Computed values

Q: What does r2SCAN on HSE06 geometries give for a Zn–Al defect pair (Zn_Sn–Al_Sn) in rutile SnO2 (charge -2, spin 1/2, about Cs symmetry, nucleus: Sn with 6 O at 2.02 to 2.09 Å, 4.8 Å from the atom with the most spin) (remark: the isotropic part lacks core polarization)?
A: The isotropic ¹¹⁹Sn hyperfine coupling a is 22.7 MHz and the axial ¹¹⁹Sn hyperfine coupling b (A∥ = a + 2b) is 0.48 MHz.